HSE06 run on θ-Al2O3 (space group No. 12), oxygen–aluminum divacancy, charge -2, spin 1/2, on the Al site with 4 O at a mean 1.77 Å and the O site with 3 Al at a mean 1.83 Å, about Cs symmetry, nucleus: Al with 6 O at 1.81 to 2.08 Å, part of the defect, 7.56 Å from the atom with the most spin (remark: the isotropic part lacks core polarization) finished: ²⁷Al principal hyperfine constant Aii (smallest in magnitude) = 0.30 MHz, principal ²⁷Al hyperfine coupling of second-largest magnitude = 0.32 MHz, principal ²⁷Al hyperfine coupling of largest magnitude = 0.47 MHz
HSE06 run on AlN, cobalt atom occupying an aluminum lattice site, charge 0, spin 2, about Cs symmetry, nucleus: Al with 4 N at 1.88 to 1.90 Å, 3.13 Å from the atom with the most spin, mean of 2 alike (remark: the isotropic part lacks core polarization) finished: ²⁷Al principal hyperfine constant Aii (smallest in magnitude) = 0.26 MHz, principal ²⁷Al hyperfine coupling of second-largest magnitude = 0.62 MHz, principal ²⁷Al hyperfine coupling of largest magnitude = 2.30 MHz